Calculated properties

1. calcium tungsten manganese phosphide (CaWMnP2) (I-4m2), +2% uniaxial deformation along [100], cell otherwise fixed: DFT-r2SCAN N(E) within ~0.2 eV of E_F 0.521 states/eV per atom, spin polarization near the Fermi level -0.20 %, largest single-site spin moment (m_max) 3.231 μB
2. intermetallic Hf2RuIr (Fm-3m): DFT (LDA) N(E) within ~0.2 eV of E_F 0.833 states/eV per atom, mean Fermi speed 4.234 10⁵ m/s, C11 213.4 GPa, C12 240.1 GPa, C44 83.12 GPa
3. intermetallic PdAuSn6 (R-3): BLYP N(E) within ~0.2 eV of E_F 0.448 states/eV per atom
4. MnFe (P-6m2), P-6m2 order with 64% unlike pairs: DFT-r2SCAN N(E) within ~0.2 eV of E_F 0.386 states/eV per atom, spin polarization near the Fermi level -20.72 %, largest single-site spin moment (m_max) 3.707 μB
5. Mg4IrPtAl2 (P-6m2), at 4 GPa: DFT-r2SCAN N(E) within ~0.2 eV of E_F 0.422 states/eV per atom
6. intermetallic FeCoNi (Amm2): DFT-PBEsol N(E) within ~0.2 eV of E_F 0.945 states/eV per atom, spin polarization near the Fermi level -63.28 %, largest single-site spin moment (m_max) 2.565 μB
7. intermetallic Ni2PbGa2 (P63/mmc): DFT-HSE06 N(E) within ~0.2 eV of E_F 0.313 states/eV per atom
8. uranium iron germanide (UFe2Ge2) (I4/mmm): optPBE-vdW N(E) within ~0.2 eV of E_F 1.040 states/eV per atom, spin polarization near the Fermi level 38.41 %, largest single-site spin moment (m_max) 1.583 μB
9. Hf3SSeTe4 (P3m1): vdW-DF-cx N(E) within ~0.2 eV of E_F 0.200 states/eV per atom
10. ZrNbSiGe (Pmmm), +1% biaxial (100) strain at constant perpendicular cell length: DFT-r2SCAN N(E) within ~0.2 eV of E_F 0.542 states/eV per atom, mean Fermi speed 5.587 10⁵ m/s, E_strain 2.928 meV per atom, direction-averaged in-plane stress σ_ip (positive for tension) 2.807 GPa
11. CoPtPd2 (I-4m2): DFT-r2SCAN (remark: doubtful) N(E) within ~0.2 eV of E_F 1.052 states/eV per atom, mean Fermi speed 2.814 10⁵ m/s
12. intermetallic Hf2Ni2Au (P4/mbm): DFT-HSE06 N(E) within ~0.2 eV of E_F 0.347 states/eV per atom
13. intermetallic Co3Pd2Fe3 (P3m1): DFT (LDA) (remark: doubtful) N(E) within ~0.2 eV of E_F 1.540 states/eV per atom, spin polarization near the Fermi level 8.81 %, largest single-site spin moment (m_max) 2.111 μB, spin-orbit-induced magnetic anisotropy energy (positive for an easy axis) -0.002 meV per atom, magnetocrystalline anisotropy energy density (positive for an easy axis) -0.032 MJ/m³, orbital moment of the most magnetic element 0.054 μB
14. Hf2CoPd3Ge3 (Amm2): DFT-HSE06 N(E) within ~0.2 eV of E_F 0.438 states/eV per atom
15. tin nickel sulfide (SnNi3S4) (P-43m): DFT-PBEsol N(E) within ~0.2 eV of E_F 0.890 states/eV per atom, G_VRH 29.21 GPa, E_Hill 75.64 GPa, C11 108.8 GPa, C12 37.78 GPa, C44 25.63 GPa
16. mercury indium antimonide (HgInSb) (C2/m), cell parameters taken from HgBiSb: optB88-vdW N(E) within ~0.2 eV of E_F 0.523 states/eV per atom